DFT results

At the DFT (r2SCAN) level, Cs3CuO4 [I-42m] shows a crystallographic density D_x of 4.59 g/cm3, an energy above the lowest-energy combination of other phases of 284 meV/atom, a cohesive energy per atom of 3.02 eV atom⁻¹ and an electronic density of states at the Fermi level N(E_F) of 0.60 per eV per atom. According to r²SCAN+D4, Li6AcSb3 [R-3m, No. 166] has a crystallographic density D_x of 4.89 g/cm3 and an energy above the lowest-energy combination of other phases of 2 meV/atom. According to r²SCAN+U, SrLa3ZnNiO8 [P4mm] has a crystallographic density D_x of 6.70 g/cm3, an energy above the lowest-energy combination of other phases of 28 meV/atom and an electronic density of states at the Fermi level N(E_F) of 0.10 per eV per atom. According to r²SCAN+U+rVV10, Rb2MnCl5 [P4/mmm, No. 123] has a crystallographic density D_x of 2.84 g/cm3. At the DFT (r2SCAN) level, LiNdMg2 [Fm-3m, No. 225] shows a crystallographic density D_x of 3.27 g/cm3, an energy above the lowest-energy combination of other phases of 84 meV/atom and an electronic density of states at the Fermi level N(E_F) of 0.43 per eV per atom. At the DFT (r2SCAN) level, KHfF5 [Pnma, No. 62] shows a crystallographic density D_x of 4.28 g/cm3, an energy above the lowest-energy combination of other phases of 92 meV/atom and a cohesive energy per atom of 5.43 eV atom⁻¹. According to DFT (r2SCAN), BaCu4As2 [R-3m, No. 166] has a crystallographic density D_x of 7.18 g/cm3, an energy above the lowest-energy combination of other phases of 47 meV/atom, a cohesive energy per atom of 3.73 eV atom⁻¹ and an electronic density of states at the Fermi level N(E_F) of 0.22 per eV per atom. According to DFT-PBE, MgF2 [Im-3m] has a crystallographic density D_x of 1.06 g/cm3, an energy above the lowest-energy combination of other phases of 140 meV/atom and a cohesive energy per atom of 4.65 eV atom⁻¹. Experimentally, MgF2 (P42/mnm) has a density of 3.18 g/cm³ (Irtran-1) and a cohesive energy of 363.7 kcal/mol (298 K). According to DFT (r2SCAN), Cs2TlRhF6 [Fm-3m, No. 225] has a crystallographic density D_x of 5.81 g/cm3 and a cohesive energy per atom of 3.83 eV atom⁻¹. According to DFT-PBEsol, Rb2NaYbF6 [Fm-3m, No. 225] has a crystallographic density D_x of 4.71 g/cm3 and an electronic density of states at the Fermi level N(E_F) of 1.17 per eV per atom. At the DFT-PBE level, Tl2PtCl6 [Fm-3m, No. 225] shows a crystallographic density D_x of 5.30 g/cm3, an energy above the lowest-energy combination of other phases of -94 meV/atom and a cohesive energy per atom of 2.85 eV atom⁻¹. In the lab, it shows a density of 5.76 g/cm³ (290 K). At the r²SCAN+rVV10 level, AgMnF4 [P-1, No. 2] shows a crystallographic density D_x of 5.34 g/cm3 and a cohesive energy per atom of 3.99 eV atom⁻¹. At the r²SCAN+U level, FeScRu2O8 [P2/c, No. 13] shows a crystallographic density D_x of 5.55 g/cm3 and an energy above the lowest-energy combination of other phases of -4 meV/atom. At the DFT (r2SCAN) level, ZrNi2Be4 [P42/mnm] shows a crystallographic density D_x of 5.38 g/cm3, a cohesive energy per atom of 4.62 eV atom⁻¹ and an electronic density of states at the Fermi level N(E_F) of 0.361 per eV per atom. At the DFT (r2SCAN) level, NaNi2O4 [I41/amd, No. 141] shows a crystallographic density D_x of 4.72 g/cm3, a cohesive energy per atom of 4.26 eV atom⁻¹ and an electronic density of states at the Fermi level N(E_F) of 0.54 per eV per atom. At the DFT-PBE level, inverse spinel NiFe2O4 [Imma, No. 74] shows a crystallographic density D_x of 5.38 g/cm3, an energy above the lowest-energy combination of other phases of 1 meV/atom, a cohesive energy per atom of 5.02 eV atom⁻¹ and an electronic density of states at the Fermi level N(E_F) of 0.08 per eV per atom. When NiFe2O4 (spinel, Fd-3m) is measured, the density is 5.38 g/cm³ (X-ray density). According to DFT (r2SCAN), CuMnInTe3 [Cc, No. 9] has a crystallographic density D_x of 5.55 g/cm3, an energy above the lowest-energy combination of other phases of 21 meV/atom and a cohesive energy per atom of 3.14 eV atom⁻¹. At the DFT-PBE level, TiPt8 [I4/mmm, No. 139] shows a crystallographic density D_x of 19.17 g/cm3, an energy above the lowest-energy combination of other phases of -57 meV/atom, a cohesive energy per atom of 5.96 eV atom⁻¹ and an electronic density of states at the Fermi level N(E_F) of 1.02 per eV per atom. According to DFT-PBE, Pb(OH)I [Pnma, No. 62] has a crystallographic density D_x of 6.38 g/cm3, an energy above the lowest-energy combination of other phases of -3 meV/atom and a cohesive energy per atom of 3.36 eV atom⁻¹. Experimentally, it has a density of 6.827 g/cm³ (iodolaurionite, single crystal, 288 K, specific gravity). According to DFT-PBE, Er2Mg3 [I4/mmm, No. 139] (spin polarization neglected) has a crystallographic density D_x of 5.20 g/cm3 and an electronic density of states at the Fermi level N(E_F) of 0.47 per eV per atom. According to DFT (r2SCAN), ScAuIn [P-62m, No. 189] has a crystallographic density D_x of 9.67 g/cm3, an energy above the lowest-energy combination of other phases of 5 meV/atom, a cohesive energy per atom of 4.03 eV atom⁻¹ and an electronic density of states at the Fermi level N(E_F) of 0.23 per eV per atom. According to r²SCAN+U+rVV10, ZnMnWBr7 [C2] has a crystallographic density D_x of 4.81 g/cm3. According to DFT-PBE, LiCuMn3S4 [Pban, No. 50] has a crystallographic density D_x of 3.37 g/cm3, an energy above the lowest-energy combination of other phases of 12 meV/atom and a cohesive energy per atom of 3.90 eV atom⁻¹. At the DFT (r2SCAN) level, Li2HgO2 [I4/mmm] shows a crystallographic density D_x of 5.86 g/cm3 and a cohesive energy per atom of 3.34 eV atom⁻¹.